First-principles data

Calculations on Rh(acac)3(ads) on Rh(111) at a precoverage of 23.5 B nm⁻² (1.57 nm² cell, acac: acetylacetonate) with rev-vdW-DF2 (remark: the surface itself rearranges; the layer has a lower arrangement that the search missed; the search may have missed a lower arrangement of the layer) yield a sum of net atomic Bader charges over the adsorbate of 0.10 e, a work-function difference between the surface with and without the adsorbate of -1.68 eV and a highest-frequency harmonic mode of the adsorbate of 3113 1/cm.

Calculations on HfCl4 adsorbed on a full inhibitor layer of 1,2,4-triazole (bound by triazole → C2H3N3*; 3.8 per nm²) on bare Ru(0001) (1.57 nm² cell) with rev-vdW-DF2//r²SCAN+rVV10 (remark: not checked against measurements) yield an energy change on adsorption of the intact molecule (negative if bound) of -2.16 eV.

Calculations on the reaction Mo(acac)2* + O* → Mo(acac)* + CH3C(O)2CHC(CH3)O* on Mo(321) (acac: acetylacetonate) with harmonic transition-state theory on optB88-vdW//rev-vdW-DF2 (remark: the same calculation in rev-vdW-DF2 missed its lab check on barriers; a much lower path may exist; only an estimate, as no saddle converged) yield a log10 of the site-normalized forward rate constant in s⁻¹ at unit coverages, 200 °C of -11.8, a log10 of the site-normalized forward rate constant in s⁻¹ at unit coverages, 300 °C of -7.3, a log10 of the site-normalized forward rate constant in s⁻¹ at unit coverages, 400 °C of -4.1 and a log10 of the reverse rate constant in s⁻¹ at 300 °C, per site at unit coverages of -3.4.

Calculations on the gas-phase ion-pair formation e⁻ + InH(NEtMe) → InH⁻ + NEtMe⁺ (rearranged) + e⁻ with PBE0-D3(BJ)//ωB97X-D3(BJ) (remark: not checked against measurements) yield a thermochemical onset at 0 K of 5.95 eV.

With HSE06 on r²SCAN+rVV10 geometries, we obtain for Ce-alloyed polar Pca2₁ Hf0.5Zr0.5O2 with Ce on 3.12% of cation sites (zero stress, single Zr16Hf15CeO64 SQS cell, homogeneous polarization switching with polar and spacer layers interchanged) (remark: another path to the same state is lower) a calculated band-gap energy (at the transition state) of 4.23 eV.

With r2SCAN, we obtain for Cu (space group Fm-3m) (under equibiaxial tensile strain in the (110) plane, relaxed along the normal) (remark: past the first instability in r2SCAN) an average biaxial true stress at 20% equibiaxial strain of 24.7 GPa, an average biaxial true stress at 22% equibiaxial strain of 24.8 GPa, an average biaxial true stress at 24% equibiaxial strain of 24.5 GPa and an average biaxial true stress at 26% equibiaxial strain of 24.1 GPa.

With HISS, we obtain for substitutional N on the O site in amorphous In-Ga-O (In:Ga = 3:1) (O site, original bond lengths 1.93 Å (Ga) and 2.14, 2.16, 2.27 Å (In)) (remark: a learned potential made the glass; not checked against measurements, and a related check on crystals missed; one site in one model) an E_CBM - E(+1/-1) of 1.01 eV and an E(+1/-1) - E_VBM of 2.21 eV.

With LAK on r²SCAN geometries, we obtain for an In atom (bonded to 6 O; to 5 O without the defect; 2.60 Å from the defect) at interstitial H (charge +1; as a hydroxyl; nearest metals In at 2.6 Å, In at 2.6 Å, In at 2.8 Å, Ga at 3.3 Å and In at 3.3 Å) in a-InGaZnO4 (remark: such values missed their lab check, which had only other elements; a learned potential made the glass) a ¹¹⁵In NQCC (C_Q) of 78 MHz.